Simulation summary

Compound & Space group & Method & Result \\
\hline
Ca$_{2}$InSn & Fm-3m & DFT (r2SCAN) & E$_{f}$ -0.62 eV per atom \\
CoO$_{4}$Sr$_{2}$ & Cmce & r2SCAN+U & m$_{e}$* 5.20 m_0 \\
Ba$_{2}$CaPt$_{4}$Sn$_{3}$ & P-4m2 & DFT (r2SCAN) & DOS at the Fermi level (SOC included) 0.61 per eV per atom \\
Hf$_{6}$NiSi$_{2}$ & P-62m & DFT (r2SCAN) & density of states at the Fermi level 0.70 per eV per atom \\
Sr3ZnIn & Cmcm & DFT (r2SCAN) & electron occupation of the 3d subshell per zinc atom 10; band center ε_3d − E$_{F}$ of occupied Zn states -7.19 eV; electron occupation of the 5s subshell per indium atom 1.7; band center ε_5s − E$_{F}$ of occupied In states -5.09 eV; electron occupation of the 5p subshell per indium atom 3.5; band center ε_5p − E$_{F}$ of occupied In states -0.94 eV \\
Cl$_{6}$Na$_{3}$Sn & R3 & r2SCAN+rVV10 & electron eff. mass (ab plane) 11 m_0; electron effective mass m$_{e}$* along the c direction 37 m_0 \\
LaMgSn & Pnma & DFT (r2SCAN) & density of states at the Fermi level 0.44 per eV per atom \\
ordered Ba$_{0.5}$Sr$_{0.5}$Sn$_{2}$ & P2/m & DFT (r2SCAN) & Ba 5d partial density of states at the Fermi level per eV per Ba atom 0.048; Sr 4d partial density of states at the Fermi level per eV per Sr atom 0.057; Sn 5s partial density of states at the Fermi level per eV per Sn atom 0.014; Sn 5p partial density of states at the Fermi level per eV per Sn atom 0.039 \\
CoSb2-type IrN$_{2}$ & - & r2SCAN shifted to the HSE06 gap & refractive index along the b axis at 589 nm 4.16; n at 589 nm along the indicatrix axis 52° from the crystallographic c axis 4.58; refractive index n at 34° from [100] (λ = 589 nm) 5.87 \\
AgLaSe$_{3}$Sr & Pnma & r2SCAN+rVV10 & Pugh's ductility index (B/G) 1.94; longitudinal wave speed c$_{L}$ 3.67 km/s; shear sound velocity 2.03 km/s; mean sound speed 2.26 km/s; Θ$_{D}$ 223 K; κ$_{ph}$,min 0.47 W/m-K \\
O$_{9}$V$_{3}$Y$_{2}$ & P2$_{1}$ & r2SCAN+U & m$_{e}$* 8.00 m_0 \\
Cs2TiSe3 & Cmcm & r2SCAN+rVV10 & energy above the ground-state hull 0.0 meV per atom; cohesive energy 3.95 eV per atom; crystal density 4.44 g/cm3 \\